{"formula": "TaYLa2O7", "sg": "Cmmm", "xc": "GGA-PBE", "remark": "doubtful", "mean electron mass [electron masses]": 0.74}
{"formula": "tungsten(VI) oxide", "sg": "P4/nmm", "case": "-2% (001) biaxial strain", "xc": "GGA-PBE", "remark": "doubtful", "mean electron mass [electron masses]": 0.26, "experiment": "unstrained WO3 (P21/c): electron mass = 0.9 m_e (298 K, approximate value)"}
{"formula": "chromium disilicide", "sg": "P6422", "xc": "revPBE", "mean electron mass [electron masses]": 0.82, "experiment": "electron mass = 20.2 m_e (C40, density-of-states)"}
{"formula": "PbSrCl4", "sg": "R-3m", "xc": "GGA-PBE", "mean electron mass [electron masses]": 0.77}
{"formula": "spinel Y2CdSe4", "case": "+1.5% shear, axes [110] and [001]", "xc": "GGA-PBEsol", "mean electron mass [electron masses]": 0.14}
{"formula": "SrPbSn2O6", "sg": "P4/mmm", "xc": "LDA", "mean electron mass [electron masses]": 0.21}
{"formula": "BiSc2O4Br", "sg": "P4/mmm", "xc": "LDA (VWN)", "mean electron mass [electron masses]": 0.85}
{"formula": "AlGa2BN4", "sg": "Pm", "case": "-3% (001) biaxial strain", "xc": "rSCAN", "mean electron mass [electron masses]": 0.36}
{"formula": "YScAlN3", "sg": "Cmmm", "xc": "GGA-PBE", "remark": "doubtful: the gap is so narrow that the bands may be inverted", "mean electron mass [electron masses]": 0.18}
{"formula": "tin(II) sulfide", "case": "ultrathin sheet, cell parameters taken from SnSe", "xc": "optB86b-vdW", "mean electron mass [electron masses]": 0.24}
{"formula": "Al5P2As2Sb", "sg": "Imm2", "xc": "r²SCAN", "mean electron mass [electron masses]": 0.36}
{"formula": "WHfO5", "sg": "I4mm", "xc": "GGA-PBEsol", "mean electron mass [electron masses]": 0.43}
{"formula": "Mo4Se3S5", "sg": "Cm", "case": "-3.6% (100) biaxial strain", "xc": "r2SCAN+rVV10", "remark": "doubtful", "mean electron mass [electron masses]": 0.48}
{"formula": "2H-tungsten disulphide", "case": "-1.5% (0001) biaxial strain", "xc": "LDA (VWN)", "mean electron mass [electron masses]": 0.51}
{"formula": "Ag2TaNbO6", "sg": "R3", "xc": "GGA-PBEsol", "mean electron mass [electron masses]": 0.83}
{"formula": "MoW3O12", "sg": "Pmm2", "case": "uniaxial ε_[001] = +3%, ε⊥ = 0", "xc": "GGA-PBEsol", "remark": "doubtful", "mean electron mass [electron masses]": 0.23}